IrWSe5 (space group P-1) by r2SCAN+rVV10 → energy of formation -0.4 eV/atom
Cu2GeO5 (space group P-1) by r2SCAN meta-GGA → energy of formation -1.0 eV/atom
NdVSbO (space group P4/nmm) by r2SCAN meta-GGA → energy of formation -1.8 eV/atom
NiGe6 (space group R-3m) by r2SCAN meta-GGA → energy of formation 0.0 eV/atom
VRhGa2 (space group P4/mmm) by r2SCAN meta-GGA → energy of formation -0.5 eV/atom
Mo2FeB2 (space group P-6m2) by r2SCAN meta-GGA → energy of formation -0.1 eV/atom
BaNiO3-type BaZrSe3 by r2SCAN+rVV10 → energy of formation -1.9 eV/atom
Bi2O2(SeO3) (space group P1), without spin polarization by r2SCAN+rVV10 → energy of formation -1.2 eV/atom; vs measured: Bi2O2(SeO3) (Aem2): formation enthalpy -959.49 kJ/mol (298.15 K, determinations scatter widely, none recommended, calorimetry)
D03 Fe3Co (space group Fm-3m) by r2SCAN meta-GGA → energy of formation -0.1 eV/atom
Li3GeS2 (space group R-3m) by r2SCAN meta-GGA → energy of formation -1.2 eV/atom
Fe2CuAuP2 (space group P4mm) by r2SCAN+rVV10 → energy of formation -0.1 eV/atom
ilmenite-type MnVO3 (space group P-1) by r2SCAN+U → energy of formation -2.3 eV/atom
Cu3Mo2O9 (space group P-1) by r2SCAN+U+rVV10 → energy of formation -1.4 eV/atom
Cu9Co8Se16 (space group I-42m) by r2SCAN meta-GGA → energy of formation -0.2 eV/atom
Mg3VO4 (space group P2/c) by r2SCAN meta-GGA → energy of formation -2.8 eV/atom
Ga5Si (space group Cmce) by r2SCAN meta-GGA → energy of formation 0.1 eV/atom